Computed values

Crystal & Space group & System & Theory & Remark & Result \\
\hline
solid Zn2(C7H14NS2)4 (C7H14NS2 has SMILES CCCCN(CC)C(=S)[S-]) & - & molecular crystal, space group Pbca, 4 formula units per primitive cell, an ordered model of a disordered crystal & rev-vdW-DF2 & - & ρ 1.410 g/cc; shortest cell axis length 11.680 angstrom; second-shortest cell length 14.173 angstrom; longest unit-cell edge 23.797 angstrom \\
4H-SiC(000-1), with one H on each top C atom, after adsorbing 12.2 H per nm² & - & removal of one surface atom as SiH4(g), 0.98 nm² cell & r2SCAN+rVV10 & not checked against measurements; a rebuilt layer, which a real surface needn't reach; an upper bound; on the hexagonally stacked one of this polytype's two terraces & lowest-energy removal cost among the sites examined, any ligands taken off the surface 3.85 eV \\
Pd in place of one Mo atom in the top plane of the Mo(100) surface & - & - & RPBE on rescaled rev-vdW-DF2 geometries & the same calculation in rev-vdW-DF2 missed its lab check on pure metals & substitutional formation energy E_form (Pd supplied by solid palladium, Mo removed to solid molybdenum) -1.27 eV; solute segregation energy (zero at the corresponding site 4.6 Å deep, negative where this site is more stable) -2.11 eV \\
amorphous ternary oxide containing indium and gallium in a mole ratio of 1 to 1 & - & O atom (neighbours Ga at 1.84 Å (which has 2 O), Ga at 1.86 Å (4 O), In at 2.15 Å (6 O); 2.94 Å from the defect) at an O vacancy holding one H (charge 0; as H on metal; the missing O was bonded to 3 In and 1 Ga; nearest metals Ga at 1.7 Å, In at 2.2 Å, In at 2.7 Å, In at 2.8 Å and Ga at 3.5 Å) & HSE06 on r2SCAN geometries & not checked against measurements; a learned potential made the glass; this form is never the stable one in HSE06 & ¹⁷O Fermi contact term -72.5 MHz; principal ¹⁷O hyperfine coupling constant of smallest magnitude -62.5 MHz; intermediate-magnitude principal value of the ¹⁷O hyperfine tensor -63.1 MHz; oxygen-17 principal hyperfine parameter A of largest magnitude -92.0 MHz \\
the aqueous cleavage of the Ga-N bond of Ga(OH)2(H2O)-NHGa(OH)2(H2O) (a cluster model of GaN) by oxalic acid & - & 3 further explicit waters, etchant at 1 mol/L, a path on which the metal first binds the new group & ωB97M-V/SMD//B3LYP-D4 & this method missed its lab check; includes the metal's uptake of water; the metal may hold too few waters; forms with a further bridge, which can be much lower, were left out & ΔE_elec of the reactant complex vs. separated reactants -107.2 kJ mol⁻¹; electronic energy ΔE of transition state 1 (hydrogen transfer and Ga–O bond formation) referenced to the free reactants -100.6 kJ mol⁻¹; first-intermediate electronic energy (after the metal binds a new group other than water, before bond cleavage) referenced to the reactants at infinite separation -120.1 kJ mol⁻¹; second-transition-state electronic energy ΔE measured from the isolated reactants (Ga–O bond making) -116.6 kJ mol⁻¹; electronic energy ΔE of intermediate 2 measured from the isolated reactants, with the bond retained and a new non-aqua ligand on the metal -166.7 kJ mol⁻¹ \\
magnesium monoxide & Fm-3m & N_O–Ga_Mg pair, charge -1, spin 1/2, about C4v symmetry, nucleus: O with 6 Mg at 2.08 to 2.14 Å, 4.91 Å from the atom with the most spin, mean of 4 alike & HSE06 & this charge is never the stable one & isotropic part of the ¹⁷O hyperfine tensor -6.11 MHz; anisotropic ¹⁷O hyperfine coupling constant b (A∥ = a + 2b) -0.25 MHz; ¹⁷O quadrupole coupling constant 0.36 MHz; EFG asymmetry (V_xx − V_yy)/V_zz 0.18; atomic spin population (Voronoi partitioning) 0.002 electrons; site-projected net spin of s character (PAW sphere) 0.001 electrons \\
(2×1)-reconstructed diamond(100), dimer atoms each terminated by one H & - & etch step (*C)2(*CH)CH + H2O(g) → (*C)2(*CH)C(OH) + H2(g) (H2O replacing H), 1.01 nm² cell & HSE06-D3(BJ)//r2SCAN+rVV10 & its k-points omit Γ, so the gap may be too wide & vacuum-referenced energy of the slab's lowest unoccupied state after reaction and desorption of any volatile product -0.58 eV \\
β-ZrF4(100) with one added ZrF4 unit & - & ligand transfer F* + Zn(C2H5)2 → C2H5* + ZnF(C2H5), which hands C2H5 to the added Zr atom (originally bonded to 6 F), 1.54 nm² cell & rev-vdW-DF2//r2SCAN+rVV10 & not checked against measurements & reactant adsorption energy before reaction (negative means binding) -0.54 eV; ΔE from separated reactants to adsorbed products, prior to desorption -0.37 eV; ΔE_rxn (separated reactants → separated products, lowest-energy surface configuration found) 0.80 eV \\
sublimation La2(C5H4Me)4(OiPr)2(s) → La2(C5H4Me)4(OiPr)2(g) & - & molecular crystal, space group P21/c, 2 formula units per primitive cell, hypothetical packing copied from the Y analogue & r2SCAN+rVV10//rev-vdW-DF2 & the same calculation in rev-vdW-DF2 missed its lab check on differences between like compounds & sublimation energy excluding zero-point and thermal contributions 176.1 kJ mol⁻¹; subl. enthalpy (298 K, ΔE_static − 2RT approximation) 171.1 kJ mol⁻¹ \\
YF3 (010) with one YF3 unit added & - & reaction Y(acac)2* + F* → YF(acac)2(g) at the added Y atom (originally bonded to 6 F), 1.66 nm² cell & RPBE//r2SCAN+rVV10 & not checked against measurements & energy to desorb the etch product -0.25 eV \\
GaAs(111)B-2×2 free of foreign adsorbates & - & reaction InCl(g) → InCl* (adsorption of a growth species), 1.66 nm² cell & ωB97M-V//r2SCAN+rVV10 & not checked against measurements; a bond of the slab itself opens & adsorption energy E_ad (more negative means stronger binding) -0.87 eV \\
adsorbed CH2NCH2 on Al-terminated Ni2Al3(10-11) & - & - & r2SCAN+rVV10//rev-vdW-DF2 & the same calculation in rev-vdW-DF2 missed its lab check & formation energy w.r.t. CH4(g) + NH3(g) + H2(g) 1.59 eV \\
clean aluminum (111) surface & - & ordered monolayer of the amine C12H27N (R-NH2 → RNH2*, R = dodecyl), 4.84 molecules per nm², 1 per cell & rev-vdW-DF2 & this kind of calculation missed its lab check; such changes were mostly too negative; a thicker slab binds a little more weakly; its size may be too small, as electrons can leak through the layer & ΔWF upon coating -2.65 eV \\
4-atom Re cluster on the hydroxylated α-Al2O3(0001) surface (bridging OH density 15.3 nm⁻²) & - & lowest flat-lying form & r2SCAN+rVV10 & the flat form isn't level & smallest Re-Re separation within the cluster 2.26 angstrom; shortest distance to a surface O atom 2.23 angstrom; Bader charge transfer from the cluster to the support (positive when the cluster loses electrons) 0.11 e; cluster-projected net spin moment, Hirshfeld scheme 2.0 μB; adhesion energy relative to the free cluster frozen in its supported geometry (positive = bound) 2.89 eV \\
Pca2₁ ZrO2 with 12.5% Ho on cation sites, compensated by vacancies on 3.12% of O sites & - & stress-free, one quasi-random Zr28Ho4O62 cell & r2SCAN & not checked against measurements; a more distorted form of the stress-free polar phase is lower & arithmetic mean of the Voigt and Reuss bulk moduli 201 GPa; G_VRH 89 GPa \\
a 6-atom Ir cluster on bare monoclinic WO3(001) & - & unreacted with the surface & HSE06+D3(BJ)//r2SCAN+rVV10 & the same calculation in r2SCAN+rVV10 missed its lab check; the program warned about an electronic state & relative energy of the upright or heaped isomer with respect to the flat-lying isomer -2.35 eV \\